DFT results

compound; symmetry; system; method; remark; largest host-atom relaxation distance [angstrom]
SiGe; #51; point defect Si_i^{0}, 32-site supercell; DFT (PBE); -; 0.116
body-centered cubic Ta; -; point defect H_i^{0}, 32-site supercell; r2SCAN meta-GGA; -; 0.064
NaKCl2; R-3m; neutral O interstitial, 28-atom cell; DFT (PBE); -; 0.548
In5P3As2; Cm; neutral H interstitial, 30-atom cell; DFT (PBEsol); -; 0.533
CaCl2; #225; point defect O_i^{0}, 24-site supercell; r2SCAN meta-GGA; -; 0.693
HfZr2TiO8; #6; point defect H_i^{0}, 24-site supercell; DFT (PBE); -; 0.433
WMoO6; #7; point defect W_i^{0}, 32-site supercell; r2SCAN meta-GGA; -; 0.645
NaInO2; #166; point defect Cu_i^{0}, 28-site supercell; DFT (PBEsol); -; 0.711
HfZr2S6; #164; point defect O_i^{0}, 36-site supercell; r2SCAN+D3(BJ); -; 0.919
Mg3Zn3Se5O; #146; point defect V_Zn^{0} (site 2 of 3), 24-site supercell; DFT (PBEsol); -; 0.444
GeSiCSn; #156; point defect Sn_i^{0}, 36-site supercell; DFT (PBE); -; 2.029
Li3Mg3Ag2; #38; point defect Li_i^{0}, 32-site supercell; DFT (PBEsol); doubtful: the result may have an error that comes from the set-up or the analysis; 2.382
Ge; #164; point defect O_i^{0}, +1.5% biaxial strain in the (0001) plane, 36-atom supercell; DFT (PBEsol); -; 0.419
β-Si3N4; -; point defect Si_i^{0}, 28-site supercell; r2SCAN meta-GGA; -; 0.268
CaLaCu4Ge4; #12; point defect La_i^{0}, 30-site supercell; DFT (PBE); -; 4.249
Si4CGe3; Amm2; neutral Ge interstitial, 32-atom cell; DFT (PBEsol); -; 1.137